First-principles data

With GGA-PBE, we obtain for the neutral point defect V_Tl in erniggliite (Tl2As2SnS6) (supercell size: 33 atoms, reference: pure elements) an E_form of 1.65 eV.